PBE predicts that Co$_{4}$AgPd$_{3}$ in R$\bar{3}$m (remark: doubtful: it includes the strain energy of another functional's geometry) has an excess enthalpy over a mechanical mixture of R$\bar{3}$m CoAg and R$\bar{3}$m CoPd of 15.26 meV per atom.